First-principles data

Calculations on monoclinic Ga2PAs (space group No. 6) (+2.4% biaxial strain in the (010) plane) with HSE06@PBE yield a computed minimum direct energy gap of 1.571 eV. In the lab, GaP0.5As0.5 (alloy, F-43m) shows a smallest direct gap of 2.04 eV (polycrystal, 1e+17 carriers per cm³, 300 K, electroreflectance).

With r2SCAN meta-GGA, we obtain for tetragonal W3MoO12 (space group No. 123) a computed minimum direct energy gap of 0.554 eV.